First-principles data

Q: What does HSE06@PBE give for MgSiAs2(010) (Pna2_1, orthorhombic) (12.6 Å film) (remark: doubtful: the step to a band edge, which was taken from another method's bands, may not hold here)?
A: The electron affinity is 3.75 eV.

Q: What does PBE give for ordered Ga0.6Al0.4As(11-20) (R3m, rhombohedral) (8.1 Å film)?
A: The electron affinity is 4.03 eV.

Q: What does HSE06@PBE give for a 2D form of ordered GaTe0.5Se0.5 (R3m, rhombohedral) (2 layers) (remark: doubtful)?
A: The electron affinity is 3.62 eV.

Q: What does revPBE give for rutile GeO2(100) (P4_2/mnm, tetragonal) (6.7 Å film)?
A: The electron affinity is 6.04 eV.

Q: What does PBE+D3(BJ) give for a 2D form of BiSbSe2I2 (P2_1/m, monoclinic) (1 layer)?
A: The electron affinity is 4.52 eV.

Q: What does r2SCAN+D3(BJ) give for a 2D form of Hf3S5Se (Cm, monoclinic) (2 layers)?
A: The electron affinity is 5.06 eV.

Task: estimate the PBE+D3(BJ) result for a sheet of ZrSSe (P-3m1) (3 layers).
Answer: electron affinity 5.28 eV

Task: estimate the r2SCAN result for CuLiS(11-20) (P6_3/mmc, hexagonal) (7.8 Å film).
Answer: electron affinity 2.98 eV

Task: estimate the PBEsol result for wurtzite BN(10-10) (8.8 Å film).
Answer: electron affinity 2.55 eV
When BN (cubic, F-43m) is measured, the electron affinity is -0.3 eV.

Task: estimate the PBE result for RuTeSe(010) (Pmn2_1, orthorhombic) (18.5 Å film).
Answer: electron affinity 4.53 eV

Q: What does r2SCAN+rVV10 give for PdBa2O3(010) (Immm, orthorhombic) (8.3 Å film)?
A: The electron affinity is 2.73 eV.

Task: estimate the LDA result for a 2D form of ordered W0.5Mo0.5S2 (Pmma, orthorhombic) (2 layers).
Answer: electron affinity 4.46 eV

Task: estimate the r2SCAN+rVV10 result for VNbO5(010) (Cm, monoclinic) (3.7 Å film).
Answer: electron affinity 4.53 eV

Q: What does HSE06@PBE give for LiMgP(10-10) (P-62m, hexagonal) (22.7 Å film)?
A: The electron affinity is 3.23 eV.

Q: What does PBE give for a (001) film of KI (about 11 Å thick, with Na for the outermost K)?
A: The electron affinity is 2.77 eV.

Task: estimate the TPSS result for the (100) surface of BiCuSeO (P4/nmm) (3.9 Å film).
Answer: electron affinity 3.30 eV

Task: estimate the LDA result for a 2D form of ordered In0.5Ga0.5Se (Cm, monoclinic) (1 layer).
Answer: electron affinity 4.32 eV

Task: estimate the HSE06@PBE result for WZ AlAs(10-10) (6.9 Å film).
Answer: electron affinity 3.55 eV
In the lab, AlAs (F-43m) shows an electron affinity of 3.5 eV (300 K).

Task: estimate the PBE result for Ca2BaF6(010) (Immm, orthorhombic) (8.7 Å film).
Answer: electron affinity 2.06 eV

Q: What does PBE+D3(BJ) give for a 2D form of 3R-MoSSe (R3m, rhombohedral) (2 layers) (remark: doubtful)?
A: The electron affinity is 4.84 eV.

Q: What does HSE06@PBE give for a (001) film of SiO2 (about 7 Å thick)?
A: The electron affinity is 4.03 eV.

Q: What does revTPSS give for a sheet of Bi3SbS6 (remark: doubtful)?
A: The electron affinity is 5.28 eV.

Q: What does HSE06@PBE give for HfO2(001) (Pbca, orthorhombic) (10.1 Å film)?
A: The electron affinity is 3.28 eV.
Experimentally, HfO2 (phase not stated) has an electron affinity of 2.7 eV.

Q: What does optB88-vdW give for the (101) surface of BaZn2P2 (I4/mmm) (3.8 Å film)?
A: The electron affinity is 3.81 eV.